Computed values

r2SCAN run on Na2In2Se3Te in C2 finished: directionally averaged hole effective mass (harmonic mean) = 0.541 m_0
r²SCAN+D3(BJ) run on Y6ZnGeN8 in P-42m finished: directionally averaged hole effective mass (harmonic mean) = 1.731 m_0
r2SCAN run on cesium mercury bismuth fluoride (CsHgBiF6) in P312 (remark: doubtful) finished: directionally averaged hole effective mass (harmonic mean) = 5.309 m_0
optB88-vdW run on Ba4SeSH4 in Cmmm (remark: doubtful) finished: directionally averaged hole effective mass (harmonic mean) = 2.325 m_0
TASK run on AgAlTe2 (silver aluminum telluride) in R-3m finished: directionally averaged hole effective mass (harmonic mean) = 0.404 m_0
r²SCAN+D3(BJ) run on SrCaLi2HfSe5 in Cm finished: directionally averaged hole effective mass (harmonic mean) = 0.463 m_0, alloy formation enthalpy from the C2/m parent compounds Sr2Li2HfSe5 and Ca2Li2HfSe5 = -0.130 meV per atom
PBEsol run on calcium zinc mercury fluoride (CaZnHgF6) in Imm2 (remark: doubtful) finished: directionally averaged hole effective mass (harmonic mean) = 4.759 m_0
LDA run on lithium thallium bromide (LiTlBr2) in Cmcm finished: directionally averaged hole effective mass (harmonic mean) = 0.669 m_0
N12 run on cesium rubidium chloride (CsRb2Cl3) in P-3m1 (remark: doubtful) finished: directionally averaged hole effective mass (harmonic mean) = 2.297 m_0
r2SCAN run on strontium hafnium zirconium oxide (Sr2Hf2ZrO8) in C2/m finished: directionally averaged hole effective mass (harmonic mean) = 2.485 m_0, largest normal-mode wavenumber at the simulation cell's Brillouin-zone center = 653.2 cm⁻¹, alloy formation enthalpy from the C2/m parent compounds Sr2Hf3O8 and Sr2Zr3O8 = 2.504 meV per atom
LDA run on CaZn3SeTeS2 in Pmm2 (remark: doubtful) finished: directionally averaged hole effective mass (harmonic mean) = 0.413 m_0
LDA run on copper gallium chloride (CuGaCl4) in I-4 (remark: doubtful) finished: directionally averaged hole effective mass (harmonic mean) = 4.712 m_0